First-principles data

crystal; symmetry; system; functional; shortest Mg–S bond length, q = +2 [Å]
Ge4Se3S; No. 2; Mg at an interstitial site (Mg_i), an ordered alloy; DD-RSH-CAM; 2.39